Simulation summary

AlInSb2 [P-4m2] (-0.5% uniaxial strain along [100]) was studied in PET-MAD-S 1.6 (machine-learned potential), where its energy relative to the unstrained cell equals 0.158 meV/atom and its uniaxial stress, positive in tension equals -0.314 GPa.